RPBE predicts that diffusion of the pair of substitutional Cl and a vacancy on Ru sites along the Σ9 (221)[1-10] symmetric tilt grain boundary in CsCl-type RuAl (remark: not checked against measurements) has a segregation energy from the same defect in bulk RuAl (negative if bound) of -2.71 eV.

DFT (PBEsol) gives diffusion of the interstitial O along the coincidence interface of RuAl(110) with Ta-terminated WC-type TaN(0001) (matched at 6:10 surface cells, rotated by 24.7°, TaN strained by 1.6% and -0.5%) (remark: the same calculation in r2SCAN missed its lab check; an idealized interface) a segregation energy from the same defect in bulk RuAl (negative if bound) of -1.88 eV.